DFT results

[PET-OMat-S (machine-learned potential)] TaSi2C3 in I-4m2: isotropic shear modulus μ (Hill approximation) = 75.50 GPa, modulus of elasticity (Hill average) = 200.8 GPa, elastic constant C11 = 367.6 GPa, elastic constant C12 = 63.58 GPa, elastic constant C13 = 143.1 GPa, elastic constant C33 = 335.7 GPa
[SevenNet-l3i5 (machine-learned potential)] rhombohedral Mg5STe4 in #160: isotropic shear modulus μ (Hill approximation) = 13.23 GPa, modulus of elasticity (Hill average) = 35.05 GPa, elastic constant C11 = 56.59 GPa, elastic constant C12 = 26.26 GPa, elastic constant C13 = 19.99 GPa, elastic constant C33 = 54.18 GPa